Calculated properties

formula  symmetry  system  functional  remark  isotropic ¹⁴N hfcc [MHz]  nitrogen-14 anisotropic hyperfine parameter (A∥ − a)/2 [MHz]  ¹⁴N nuclear quadrupole coupling constant [MHz]  Voronoi spin population of the atom [electrons]
beta-Si3N4  P63/m  Hf on Si's site next to P on Si's site, charge 0, spin 1/2, about C1 symmetry, nucleus: N with 3 Si at 1.73 to 1.76 Å, 3.17 Å from the atom with the most spin  PBEsol on HSE06 geometries  this charge is never the stable one  36.4  2.09  -1.92  0.069
wurtzite AlN  -  Ca–Ca complex (Ca_{Al}–Ca_{Al}), charge 0, spin 1, about C1 symmetry, nucleus: N with 2 Al at 1.84 to 1.85 Å and 2 Ca at 2.21 to 2.27 Å, with the most spin  DD-PBE0 on HSE06 geometries  -  9.18  18.0  5.81  0.776
wurtzite GaN  -  Mo interstitial (Mo_{i}), charge +2, spin 1, about Cs symmetry, nucleus: N with 3 Ga at 1.93 to 1.96 Å and 1 Mo at 2.08 Å, 2.08 Å from the atom with the most spin  PBEsol on HSE06 geometries  -  0.22  -1.89  -1.34  0.163
h-BN  #194  C–Al complex (C_{B}–Al_{B}), at the measured lattice, charge 0, spin 1/2, about C1 symmetry, nucleus: N with 1 C at 1.40 Å and 2 B at 1.43 to 1.46 Å, 1.4 Å from the atom with the most spin  PBEsol on HSE06 geometries  -  -1.38  1.48  1.92  0.035